Calculated properties

complexation reaction [V(H2O)6]³⁺ + C4H4O6²⁻ = [V(C4H4O6)(H2O)4]⁺ + 2 H2O in water, ligand, in any protonation state: L-tartrate
functional: ωB97M-V/C-PCM//B3LYP-D4 with no outer waters
remark: the same calculation in ωB97M-V/SMD missed its lab check
log stability constant (log₁₀ K) at 25 °C: 34.3

hexagonal tungsten carbide WC [P-6m2], Zn_i diffusion
functional: r2SCAN
net atomic charge of Zn from Bader analysis, lowest-energy state: 0.06 e
μ(Zn) in the lowest-energy state: 0 μB
ΔV_rel (ground state): 14.4 Å3
shortest Zn–C interatomic distance in the most stable configuration: 1.86 angstrom
shortest Zn–W interatomic distance in the most stable configuration: 2.34 angstrom

gaseous CoCp(vtms), name: (cyclopentadienyl)(vinyltrimethylsilane)cobalt
functional: B2GP-PLYP-D3(BJ)//ωB97X-D3(BJ)
remark: not checked against measurements; spin-contaminated; a ground state's spin is unsure
ionization energy (adiabatic): 6.39 eV

α-cristobalite SiO2(101) slab bearing 4.9 single silanols (≡Si-OH) per square nanometer of surface, band of the torsion of OH bonded to Si (2 modes per cell) at the reacting site before the step O-HfCl3* + glycol → O-HfCl2(OCH2CH2OH)* + HCl (earlier: HfCl4 binds at O-H and loses Cl as HCl), supercell cross-section 1.6 nm²
functional: PBEsol
remark: not checked against measurements; less sure, as it couples to atoms that were held
infrared intensity I_⊥ (per cell, field perpendicular to the surface plane): 18 km/mol

amorphous In-Ga-Zn-O (In:Ga:Zn = 5:1:3), metal atom (of those within 4 Å) whose 1s level changes most at an O vacancy (charge +2)
functional: LAK on r2SCAN geometries
remark: such values missed their lab check; a learned potential made the glass; most sites include a lasting rearrangement of the glass
mean absolute ⁶⁷Zn quadrupolar coupling constant C_Q over 13 sites where that atom is Zn: 37.6 MHz
smallest absolute ⁶⁷Zn NQCC (C_Q) of 13 sites with Zn in that position: 13.5 MHz
highest absolute value of C_Q(⁶⁷Zn) across 13 Zn-occupied sites: 57.2 MHz
1σ scatter of absolute ⁶⁷Zn C_Q values over 13 sites occupied by Zn: 16.1 MHz
⟨abs(C_Q)⟩ of ⁶⁷Zn over 6 sites bonded to 3 O: 51.6 MHz
⟨abs(C_Q)⟩ of ⁶⁷Zn over 6 sites bonded to 4 O: 26.0 MHz

substitutional F at the O site in a-InGaZnO with In:Ga:Zn = 3:2:1, fourfold-coordinated O site, originally 1.87 Å from Ga, 2.04 and 2.09 Å from two Zn, 2.10 Å from In, Fermi level at the bottom of the conduction band, ½F2 and ½O2 as references
functional: HSE06
remark: a learned potential made the glass; not checked against measurements; one site in one model; includes a lasting rearrangement of the glass
defect formation energy, q = +1: -0.81 eV

(0001) surface of β-Si3N4 with 6.0 NH2 nm⁻² and 6.0 NH nm⁻², etch step (*N)SiF3 + HF(g) + HF(g) → *NH + HF(g) + SiF4(g) (HF breaking the last Si-N back bond, with a second HF as the proton's relay; once the site has reacted with 2 HF; the site also has a dative bond), 1.50 nm^2 surface supercell
functional: ωB97M-V//r2SCAN+rVV10 with a CCSD(T) cluster correction
remark: r2SCAN+rVV10 missed its lab check on barriers; a higher saddle may lie on the way; a lower path may exist; the reference surface relaxed to a lower form; the saddle covers only a later part of the step; the saddle covers only part of the step
barrier for the reverse step, starting from the adsorbed products: 2.55 eV

zinc-blende GaAs [F-43m], vacancy of As next to interstitial H, net spin 1 μB at charge -1 and 0 μB at charge -2
functional: r2SCAN
remark: one charge is never the lowest (negative U); the same atoms are lower as another defect; such values missed their lab check
relaxation energy in charge state -2, from the equilibrium geometry of charge state -1: 0.68 eV

gas-phase dissociative electron attachment e⁻ + ZrCl3(NMe2) → ZrCl2(NMe2) + Cl⁻
functional: CCSD(T)//ωB97X-D3(BJ)
remark: not checked against measurements
E_th (thermochemical, 0 K): 1.48 eV

CuAu-type In0.5Ga0.5As, Be-S pair (BeGa–SAs), In and Ga in alternate (001) planes (the real alloy is mostly random), charge 0, Cs symmetry, local vibrational mode: the 2nd highest of 3
functional: PBEsol at r2SCAN's lattice
harmonic vibrational frequency (64-site supercell, single k-point): 417 cm⁻¹

hexagonal tantalum aluminum carbide Ta2AlC [P6_3/mmc], vacancy-mediated migration of Hf, starting from Hf_Al + V_Al, lowest-energy pair with Hf moved to the Ta site
functional: optB86b-vdW on r2SCAN geometries
remark: the same calculation in r2SCAN missed its lab check; diffusion in real samples may be far faster
equilibrium-vacancy diffusion activation energy with μ_Al set to bulk Al: 4.04 eV

gallium zinc oxide (amorphous, 1 Ga per 5 Zn), Zn atom (bonded to 4 O at 1.91 to 2.04 Å), non-defective cell, melt-quench realization 4
functional: r2SCAN
remark: such values missed their lab check; a learned potential made the glass
⁶⁷Zn quadrupole coupling C_Q (eQV_zz/h): 22.3 MHz
asymmetry η_Q of the quadrupole coupling tensor: 0.41

aluminum nitride AlN, Mg-Mg pair (MgAl–MgAl), charge 0, spin 1, about Cs symmetry, nucleus: Mg with 4 N at 1.99 to 2.19 Å, part of the defect, 2.19 Å from the atom with the most spin
functional: DD-PBE0 on HSE06 geometries
²⁵Mg quadrupolar coupling constant C_Q: 20.5 MHz
integrated spin magnetization in the atom's Voronoi volume: 0.024 electrons

(0001) GaN capped with Al2O3, O atom (bonded to 1 H at 0.97 Å and 2 Al at 1.81 to 2.01 Å; bonded to the added H; 2.9 Å into the amorphous Al2O3 from the interface at the Ga face (0001) of GaN) at interstitial H (charge +1; 2.6 Å into the amorphous Al2O3 from the interface at the Ga face (0001) of GaN) in a stack
functional: PBEsol ΔSCF on HSE06 geometries
remark: atoms' shifts narrowly missed their lab check; one small model of the interface; the glass has partly ordered
O 1s chemical shift relative to the same atom in the absence of the defect: 2.40 eV
O 1s chemical shift due to initial-state effects, relative to the same atom in the defect-free system: 2.16 eV
final-state (screening) contribution to the O 1s binding energy shift relative to the same atom in the defect-free structure: 0.24 eV

Mo/Si-terminated tetragonal MoSi2(110) with one Si atom 4.5 Å below the surface replaced by Ta
functional: BEEF-vdW on rescaled rev-vdW-DF2 geometries
remark: the same calculation in rev-vdW-DF2 missed its lab check on pure metals
substitutional energy of Ta at the Si site (μ_Ta and μ_Si from the pure solids): 2.20 eV

amorphous In-Ga-Zn-O (In:Ga:Zn = 1:1:2), nearest metal to an H on metal at an O vacancy holding one H (charge -1; with two electrons trapped on metals)
functional: LAK ΔSCF on r2SCAN geometries
remark: not checked against measurements; a learned potential made the glass; some sites may ionize in a larger cell; some sites include a lasting rearrangement of the glass; most sites are probably less stable than at charge +1
dispersion (1 s.d.) of zinc 2p core-level shifts among the 18 such sites occupied by zinc: 0.34 eV